Simulation summary

W$_5$Mo$_2$N$_7$ in P-6m2, -2% uniaxial strain along [0001]; DFT-r2SCAN; mean transverse strain 0.628 %
PtNiCu$_2$Al$_4$ in Pmm2; PET-OMat-S (machine-learned potential); shear modulus (Hill average) 43.22 GPa; Young's modulus (Hill average) 117.7 GPa; Poisson's ratio (Hill average) 0.361; longitudinal speed of sound in a polycrystal 5.120 km/s; transverse speed of sound in a polycrystal 2.387 km/s; elastic Debye temperature 337.1 K
GeCr2SiTe6 in R3; r²SCAN+rVV10; volume 28.1 Å³ per atom
ZrO2 in C2/m, on the lattice of TiO2; PBE0 (remark: doubtful: a control may not isolate what it is meant to, or may not be quite as described); calculated band gap 6.36 eV; vs expt.: ZrO2 (phase not stated): band gap 5.8 eV (gate oxide)
Mo$_2$C in Pbcn, +1.5% uniaxial strain along [100]; DFT-PBE; longest distance from Mo to its first shell of neighbours 2.126 Å; mean transverse strain -0.497 %
CoNi3B2 in C2, -1.2% biaxial strain in the (100) plane; DFT-PBE; volume 8.6 Å³ per atom
HfZrCl$_4$F$_4$ in P2; PBE+D3(BJ); shear modulus (Hill average) 5.72 GPa; Young's modulus (Hill average) 14.43 GPa
Si7C3Ge4 in Imm2, at 2.5 GPa; DFT-PBEsol; longest distance from Ge to its first shell of neighbours 2.320 Å; change in volume -2.014 %